Calculated properties

compound; symmetry; system; method; remark; transverse orbital magnetoresistance Δρ/ρ (averaged over three axes, with field times mean free path at 100 T nm) [%]; transverse orbital magnetoresistance Δρ/ρ (averaged over three axes, with field times mean free path at 1000 T nm) [%]; longitudinal orbital magnetoresistance Δρ/ρ (averaged over three axes, with field times mean free path at 100 T nm) [%]; longitudinal orbital magnetoresistance Δρ/ρ (averaged over three axes, with field times mean free path at 1000 T nm) [%]
La3Pd4Zn4; Immm; r2SCAN structure, axes a < b < c; HSE06 + Boltzmann transport with a constant mean free path; not checked against measurements; 3.6; 79; 1.6; 21
L21 Cu₂HfAl; -; r2SCAN structure; r2SCAN + Boltzmann transport with a constant mean free path; not checked against measurements; 0.20; 10; 0.28; 14
rocksalt titanium mononitride; -; r2SCAN structure; HSE06 + Boltzmann transport with a constant mean free path; not checked against measurements; 0.26; 7.8; 0.11; 2.1
LuAu₃Al₇ intermetallic; R3̄c; r2SCAN structure; r2SCAN + Boltzmann transport with a constant mean free path; not checked against measurements; 2.4; 53; 1.5; 31
L12 Pt₃Sn; -; r2SCAN structure; r2SCAN + Boltzmann transport with a constant mean free path; "not checked against measurements; the lattice has imaginary phonons at 295 K in one or more functionals"; 0.85; 42; 0.088; 1.4
Rb₅Cd₂Tl₁₁ intermetallic; Amm2; r2SCAN structure, axes a < c < b; r2SCAN + Boltzmann transport with a constant mean free path; not checked against measurements; 5.1; 120; 3.8; 38
BaCuBi; P63/mmc; r2SCAN structure; PBEsol + Boltzmann transport with a constant mean free path; "not checked against measurements; without dispersion, so weakly bound layers or chains may lie too far apart; its Fermi surface is small, so slight doping could change this greatly; it has a gap, or nearly one, in some functional, so may be no metal"; 3.1; 170; 0.12; 1.7
strontium iridium phosphide (SrIrP); P2₁3; r2SCAN structure; PBEsol + Boltzmann transport with a constant mean free path; not checked against measurements; 0.79; 41; 0.34; 10